With HSE06 ΔSCF on r2SCAN geometries, we obtain for an O atom (neighbours Ga at 1.78 Å (which has 4 O), Ga at 1.78 Å (4 O); 3.63 Å from the defect) at an O vacancy (charge 0; the missing O was bonded to 3 Ga; nearest metals Ga at 1.3 Å, Ga at 1.7 Å, Ga at 2.4 Å, Ga at 3.3 Å and Ga at 3.7 Å) in Ga2O3 with an amorphous structure (remark: not checked against measurements; a learned potential made the glass) a core-level O 1s binding-energy shift (relative to its element's mean in the defect-free film) of -0.94 eV.
With r2SCAN ΔSCF, we obtain for interstitial O paired with interstitial O in β-silicon nitride (P6_3/m) (charge -2, on the N site with 3 Si at 1.73 to 1.74 Å, atom: O with 2 Si at 1.61 to 1.76 Å, part of the defect) (remark: such values missed their lab check) a core-level O 1s binding-energy shift (relative to O on N's site at charge +1) of -4.34 eV, an initial-state part of the O 1s shift (relative to O on N's site at charge +1) of -4.46 eV and a final-state (screening) part of the O 1s shift (relative to O on N's site at charge +1) of 0.12 eV.
Calculations on an O atom (of a hydroxyl; neighbours In at 2.19 Å (which has 6 O), In at 2.21 Å (5 O), In at 2.30 Å (5 O); H at 0.971 Å; 0.97 Å from the defect) at an O vacancy holding two H (charge +2; as one H on metal and a hydroxyl; the missing O was bonded to 2 Ga and 1 Zn; nearest metals Ga at 2.0 Å, Zn at 2.1 Å, Ga at 2.5 Å, Ga at 3.1 Å and In at 3.4 Å) in InGaZnO4 with an amorphous structure with r2SCAN ΔSCF (remark: a learned potential made the glass; without the cell's charged background, about 0.2 eV higher per unit of positive charge) yield a core-level O 1s binding-energy shift (relative to its element's mean in the defect-free film) of 1.62 eV.
Calculations on an O atom (bonded to 3 Al at 1.78 to 1.91 Å; 3.7 Å into the amorphous Al2O3 from the electrode's outer plane) in a stack of amorphous Al2O3 sandwiched between W(110) electrodes with 6.2 additional O atoms/nm² with LAK ΔSCF on r2SCAN geometries (remark: atoms' shifts narrowly missed their lab check; one small model of the interface; the stack has a lower, rebuilt form; the shift's zero is unsure by a few tenths of an eV) yield a core-level O 1s binding-energy shift (relative to the mean line 3 to 5.5 Å from the metal in the amorphous Al2O3) of -0.46 eV.
With HSE06 ΔSCF on r2SCAN+rVV10 geometries, we obtain for an O atom (in C2F3O2; bonded to C, and to Zr of the surface) of reacted CF3COOH (split into C2F3O2 (on Zr) and H (on O)) on hydroxylated monoclinic ZrO2(-111) surface (4.5 bridging OH/nm²) (coverage 0.75 per nm²) (remark: not checked against measurements; other products may be lower) a core-level O 1s binding-energy shift (relative to O bonded to C in gaseous CF3COOH) of -2.44 eV.
With RPBE ΔSCF on r2SCAN+rVV10 geometries, we obtain for an O atom (bonded to Mo) of intact adsorbed MoO2Cl2 on clean Ir(111) (coverage 0.98 per nm²) (remark: not checked against measurements; partly dissociated, with a bond stretched by over 18%; at best metastable, as a reacted form is lower) a core-level O 1s binding-energy shift (relative to O bonded to Mo in gaseous MoO2Cl2, after adding the adsorbate-free surface's work function) of -3.35 eV.
With r2SCAN ΔSCF on HSE06 geometries, we obtain for an O atom (bonded to 2 Si at 1.64 to 1.66 Å with an angle of 145°; 1.7 Å from the defect's centre; 0.1 Å into the Si from the Si/SiO2 interface at the channel's upper face) at a Si dangling bond (backed by two Si and one O) (charge 0; spin moment 1 μB; 0.5 Å into the Si from the Si/SiO2 interface at the channel's upper face) in a stack of La-doped HfO2/SiO2 on Si(001) (remark: atoms' shifts narrowly missed their lab check; one small model of the interface; the mean of any spin-split line) a core-level O 1s binding-energy shift (relative to the same atom without the defect) of -0.10 eV.
With r2SCAN ΔSCF on r2SCAN+rVV10 geometries, we obtain for an O atom (bonded to Mo) of intact adsorbed MoO2Cl2 on fluorinated monoclinic HfO2(001) surface with 7.6 bridging F atoms per nm² (coverage 0.95 per nm²) (remark: not checked against measurements; one of several forms of this termination; the surface is metastable, as it has a lower form; partly dissociated, with a bond stretched by over 18%) a core-level O 1s binding-energy shift (relative to O bonded to Mo in gaseous MoO2Cl2) of -1.02 eV, an initial-state part of the O 1s shift (relative to O bonded to Mo in gaseous MoO2Cl2) of 0.39 eV and a final-state (screening) part of the O 1s shift (relative to O bonded to Mo in gaseous MoO2Cl2) of -1.41 eV.
Calculations on an added O atom (bonded to 5 W at 1.96 to 2.32 Å; 3.5 Å into the electrode from the electrode's outer plane) at interstitial O (3.5 Å into the electrode from the electrode's outer plane) in a stack of metal-insulator-metal stack (monoclinic HfO2(010), W(110) electrodes, O excess of 5.6 atoms/nm²) with PBEsol ΔSCF on r2SCAN geometries (remark: atoms' shifts narrowly missed their lab check; one small model of the interface; the shift's zero is unsure by a few tenths of an eV; includes this model's interface dipole) yield a core-level O 1s binding-energy shift (relative to the mean line 3 to 5.5 Å from the metal in the monoclinic HfO2(010) without the defect) of 1.35 eV, an initial-state part of the O 1s shift (relative to the mean line 3 to 5.5 Å from the metal in the monoclinic HfO2(010) without the defect) of 2.28 eV and a final-state (screening) part of the O 1s shift (relative to the mean line 3 to 5.5 Å from the metal in the monoclinic HfO2(010) without the defect) of -0.93 eV.
Calculations on an O atom (neighbours Ga at 1.86 Å (which has 4 O), Ga at 1.87 Å (4 O), In at 2.12 Å (6 O)) in In-Ga-Zn oxide (amorphous, 2:1:1 metal atomic ratio) (defect-free, quenched sample 2) with HSE06 ΔSCF on r2SCAN geometries (remark: not checked against measurements; a learned potential made the glass) yield a core-level O 1s binding-energy shift (relative to its element's mean in the defect-free film) of 0.41 eV.
Calculations on an O atom (bonded to 2 Ge at 1.78 to 1.80 Å with an angle of 136°; 0.2 Å into the amorphous Al2O3 from the interface) in a stack of Al2O3/Ge(001) with HSE06 ΔSCF (remark: atoms' shifts narrowly missed their lab check; one small model of the interface) yield a core-level O 1s binding-energy shift (relative to the mean line inside the amorphous Al2O3) of -0.81 eV.
With PBEsol ΔSCF on r2SCAN geometries, we obtain for P on Si's site next to Zr on Si's site in alpha-quartz SiO2 (P3221) (charge +1, atom: O with 1 P at 1.51 Å and 1 Zr at 2.03 Å, 1.5 Å from the defect) (remark: such values missed their lab check) a core-level O 1s binding-energy shift (relative to the perfect crystal) of 1.44 eV.
Calculations on an O atom (bonded to C and Sn; accepting an H bond from O; one of 4 alike) of intact adsorbed Sn(OMe)4 on hydroxyl-covered (0001) face of alpha-Al2O3 bearing 15.3 bridged OH groups per square nanometre (coverage 0.73 per nm²) with r2SCAN ΔSCF on r2SCAN+rVV10 geometries (remark: not checked against measurements) yield a core-level O 1s binding-energy shift (relative to O bonded to C and Sn in gaseous Sn(OMe)4) of -1.68 eV, an initial-state part of the O 1s shift (relative to O bonded to C and Sn in gaseous Sn(OMe)4) of -0.77 eV and a final-state (screening) part of the O 1s shift (relative to O bonded to C and Sn in gaseous Sn(OMe)4) of -0.91 eV.
Calculations on an O atom (neighbours Ga at 1.90 Å (which has 5 O), In at 2.04 Å (6 O), In at 2.07 Å (5 O); 3.62 Å from the defect) at an O vacancy (charge 0; the missing O was bonded to 1 In and 2 Ga; nearest metals Ga at 1.4 Å, Ga at 2.0 Å, In at 2.1 Å, Ga at 3.4 Å and Ga at 3.4 Å) in a-InGaO (In:Ga = 1:2) with LAK ΔSCF on r2SCAN geometries (remark: not checked against measurements; a learned potential made the glass) yield a core-level O 1s binding-energy shift (relative to its element's mean in the defect-free film) of -0.51 eV.
With PBEsol ΔSCF on HSE06 geometries, we obtain for an O atom (bonded to 1 H at 0.99 Å and 2 Hf at 2.06 to 2.12 Å; bonded to the added H; 1.7 Å into the amorphous HfO2 from the interface) at an O vacancy with added 2 H (charge +4; 0.3 Å into the amorphous In2O3 from the interface) in a stack of all-amorphous HfO2-on-In2O3 stack (remark: atoms' shifts narrowly missed their lab check; one small model of the interface; includes a wider rearrangement of the stack; atoms move off their sites; the passivant doesn't stay bonded at the defect) a core-level O 1s binding-energy shift (relative to the same atom without the defect) of 2.14 eV, an initial-state part of the O 1s shift (relative to the same atom without the defect) of 1.40 eV and a final-state (screening) part of the O 1s shift (relative to the same atom without the defect) of 0.74 eV.
Calculations on an O atom (bonded to 3 Al at 1.77 to 1.90 Å; 1.6 Å into the amorphous Al2O3 from the interface) in a stack of Al2O3-covered, arsenic-terminated In0.5Ga0.5As(001) with HSE06 ΔSCF (remark: atoms' shifts narrowly missed their lab check; one small model of the interface; the alloy is an ordered stand-in) yield a core-level O 1s binding-energy shift (relative to the mean line inside the amorphous Al2O3) of -0.54 eV.